Calculated properties

compound & case & method & remark & result \\
\hline
gaseous SiCl2(NMe2)2 & name: dichlorobis(dimethylamino)silane & ωB97X-D3(BJ) & - & Hirshfeld charge on Si 0.41 e; Hirshfeld (stockholder) charge of each Cl atom -0.14 e; Hirshfeld partial charge on each N(CH3)2 ligand -0.07 e \\
gaseous SiCl(NCO)⁻ & doublet, anion of: chloro(isocyanato)silicon & ωB97X-D3(BJ) & - & Hirshfeld charge on Si -0.20 e; Hirshfeld charge on Cl -0.35 e; Hirshfeld charge on the isocyanato ligand -0.46 e; Hirshfeld spin on Si 0.79; Hirshfeld spin on Cl 0.08; Hirshfeld spin population on the isocyanato ligand 0.13 \\
gaseous Si(allyl)F3⁺ & doublet, cation of: (allyl)trifluorosilane & ωB97X-D3(BJ) & - & Hirshfeld charge on Si 0.70 e; Hirshfeld fragment charge q(allyl) 0.72 e; Hirshfeld (stockholder) charge of each F atom -0.14 e; Hirshfeld spin on Si 0.07; Hirshfeld spin population on the allyl ligand 0.90; Hirshfeld spin on each F 0.01 \\
gaseous SiO2⁺ & doublet, cation of: silicon dioxide & ωB97X-D3(BJ) & - & Hirshfeld charge on Si 1.17 e; Hirshfeld q$_{min}$(O) -0.21 e; most positive Hirshfeld charge on a single O atom 0.04 e; Hirshfeld spin on Si 0.02; min. Hirshfeld spin on one O atom 0.11; maximum Hirshfeld net spin (α − β) at any one oxygen centre 0.87 \\
gaseous SiF2I⁻ & singlet, anion of: difluoroiodosilyl radical & ωB97X-D3(BJ) & - & Hirshfeld charge on Si 0.01 e; Hirshfeld (stockholder) charge of each F atom -0.28 e; Hirshfeld charge on I -0.45 e \\
gaseous SiH3(Me-amd)⁻ & doublet, anion of: (N,N'-dimethylacetamidinato)silane & ωB97X-D3(BJ) & the ion is at best metastable & Hirshfeld charge on Si 0.19 e; lowest Hirshfeld charge of any monatomic H ligand on the Si centre -0.18 e; highest Hirshfeld charge on a terminal H atom bonded to the central Si -0.14 e; Hirshfeld charge on the N,N'-dimethylacetamidinato ligand -0.74 e; Hirshfeld spin on Si 0.05; lowest integrated spin density of one terminal H on the central Si (Hirshfeld partitioning) 0.00 \\
gaseous SiMe(OEt)⁺ & doublet, cation of: ethoxo(methyl)silicon & ωB97X-D3(BJ) & - & Hirshfeld charge on Si 0.71 e; sum of Hirshfeld atomic charges over the CH3 ligand 0.16 e; ethoxide ligand charge (Hirshfeld) 0.13 e; Hirshfeld spin on Si 0.67; sum of Hirshfeld atomic spin populations over the methyl ligand 0.20; OEt Hirshfeld spin population 0.13 \\
gaseous SiO⁻ & doublet, anion of: silicon monoxide & ωB97X-D3(BJ) & more diffuse functions might bind the anion more & Hirshfeld charge on Si -0.42 e; Hirshfeld charge on O -0.58 e; Hirshfeld spin on Si 0.86; Hirshfeld spin on O 0.14 \\
gaseous SiMe3(dmp)⁺ & doublet, rearranged, cation of: (3-dimethylaminopropyl)trimethylsilane & ωB97X-D3(BJ) & - & Hirshfeld charge on Si 0.45 e; Hirshfeld spin on Si 0.00 \\
gaseous SiBrI3 & name: bromotriiodosilane & ωB97X-D3(BJ) & - & Hirshfeld charge on Si 0.18 e; Hirshfeld charge on Br -0.07 e; Hirshfeld (stockholder) charge of each I atom -0.04 e \\
gaseous SiMe3⁺ & singlet, cation of: trimethylsilyl radical & ωB97X-D3(BJ) & - & Hirshfeld charge on Si 0.72 e; Hirshfeld group charge of each methyl ligand 0.09 e \\
gaseous SiH2I2⁻ & doublet, anion of: diiodosilane & ωB97X-D3(BJ) & - & Hirshfeld charge on Si 0.01 e; Hirshfeld (stockholder) charge of each H atom -0.10 e; Hirshfeld (stockholder) charge of each I atom -0.40 e; Hirshfeld spin on Si 0.52; Hirshfeld spin on each H 0.02; Hirshfeld spin on each I 0.21 \\
gaseous SiCl2(NHtBu)⁻ & singlet, anion of: (tert-butylamido)dichlorosilicon & ωB97X-D3(BJ) & - & Hirshfeld charge on Si -0.01 e; Hirshfeld q$_{min}$(Cl) -0.37 e; most positive Hirshfeld charge on a single Cl atom -0.32 e; Hirshfeld charge on the tert-butylamido ligand -0.30 e \\
gaseous SiFBrI2⁺ & doublet, cation of: bromofluorodiiodosilane & ωB97X-D3(BJ) & - & Hirshfeld charge on Si 0.38 e; Hirshfeld charge on F -0.14 e; Hirshfeld charge on Br 0.10 e; Hirshfeld (stockholder) charge of each I atom 0.33 e; Hirshfeld spin on Si 0.01; Hirshfeld spin on F 0.00 \\
gaseous SiCl2(CO) & name: carbonyldichlorosilicon & ωB97X-D3(BJ) & - & Hirshfeld charge on Si 0.22 e; Hirshfeld (stockholder) charge of each Cl atom -0.16 e; total Hirshfeld charge of the carbon monoxide ligand 0.10 e \\
gaseous Si(NMe2)(OMe)2 & name: (dimethylamido)dimethoxosilicon & ωB97X-D3(BJ) & - & Hirshfeld charge on Si 0.37 e; Hirshfeld charge on the NMe2 ligand -0.06 e; Hirshfeld charge summed over the atoms of a single methoxo ligand -0.16 e; Hirshfeld spin on Si 0.69; NMe2 Hirshfeld spin population 0.14; Hirshfeld spin population on each methoxy ligand 0.07 \\
gaseous SiCl3(NHMe) & name: trichloro(methylamino)silane & ωB97X-D3(BJ) & - & Hirshfeld charge on Si 0.38 e; Hirshfeld q$_{min}$(Cl) -0.12 e; most positive Hirshfeld charge on a single Cl atom -0.10 e; Hirshfeld charge on the methylamido ligand -0.06 e \\
gaseous SiF2(NHMe) & name: difluoro(methylamido)silicon & ωB97X-D3(BJ) & - & Hirshfeld charge on Si 0.44 e; Hirshfeld (stockholder) charge of each F atom -0.20 e; Hirshfeld charge on the methylamido ligand -0.04 e; Hirshfeld spin on Si 0.72; Hirshfeld spin on each F 0.07; Hirshfeld spin population on the methylamido ligand 0.15 \\
gaseous SiHCl2I⁻ & doublet, anion of: dichloroiodosilane & ωB97X-D3(BJ) & - & Hirshfeld charge on Si 0.10 e; Hirshfeld charge on H -0.10 e; Hirshfeld q$_{min}$(Cl) -0.32 e; most positive Hirshfeld charge on a single Cl atom -0.24 e; Hirshfeld charge on I -0.43 e; Hirshfeld spin on Si 0.50 \\
gaseous SiMe2(NMe2)2 & name: bis(dimethylamino)dimethylsilane & ωB97X-D3(BJ) & - & Hirshfeld charge on Si 0.43 e; Hirshfeld group charge of each methyl ligand -0.10 e; Hirshfeld partial charge on each N(CH3)2 ligand -0.12 e \\
gaseous SiOCl & name: chlorooxosilicon & ωB97X-D3(BJ) & - & Hirshfeld charge on Si 0.47 e; Hirshfeld charge on O -0.41 e; Hirshfeld charge on Cl -0.06 e; Hirshfeld spin on Si 0.62; Hirshfeld spin on O 0.22; Hirshfeld spin on Cl 0.16 \\
gaseous SiHBrI & name: bromoiodosilyl radical & ωB97X-D3(BJ) & - & Hirshfeld charge on Si 0.20 e; Hirshfeld charge on H -0.05 e; Hirshfeld charge on Br -0.09 e; Hirshfeld charge on I -0.05 e; Hirshfeld spin on Si 0.67; Hirshfeld spin on H 0.07 \\
gaseous SiCpMe3 & name: (cyclopentadienyl)trimethylsilane & ωB97X-D3(BJ) & - & Hirshfeld charge on Si 0.39 e; Hirshfeld charge on the Cp ligand -0.12 e; Hirshfeld group charge of each methyl ligand -0.09 e \\
gaseous SiHCl⁺ & doublet, cation of: chlorosilylene & ωB97X-D3(BJ) & - & Hirshfeld charge on Si 0.79 e; Hirshfeld charge on H 0.06 e; Hirshfeld charge on Cl 0.16 e; Hirshfeld spin on Si 0.72; Hirshfeld spin on H 0.15; Hirshfeld spin on Cl 0.13 \\